DFT results

[transition-state theory on optB88-vdW//r2SCAN+rVV10 (no better than guessing on published processes)] clean W(110) vs. a-Si3N4, σ(NH2) = 4.3 nm⁻², σ(NH) = 4.3 nm⁻², initial uptake of MoOF4 after the inhibitor acetylacetone (enol) (100 Pa; a full layer wherever it stays), P_prec = 10 Pa (remark: r2SCAN+rVV10 missed its lab check on sticking probabilities; first steps on ideal surfaces, not a film's selectivity; one patch of a glass that a learned potential made; the limits are for a further step that takes 1 s or no time; the slab has a lower form; this approach missed its lab check on selectivity; uptake on W(110) may be too high): lower bound on log10 of the ratio of uptake rates, W(110) to Si3N4, at 250 °C = 8.0, lower bound on log10 of the ratio of uptake rates, W(110) to Si3N4, at 400 °C = 2.9, lower bound on log10 of the ratio of uptake rates, W(110) to Si3N4, at 550 °C = -0.4, upper end of the range of log10(rate on W(110) / rate on Si3N4) for uptake at 250 °C = 9.4, upper end of the range of log10(rate on W(110) / rate on Si3N4) for uptake at 400 °C = 7.5, upper end of the range of log10(rate on W(110) / rate on Si3N4) for uptake at 550 °C = 5.7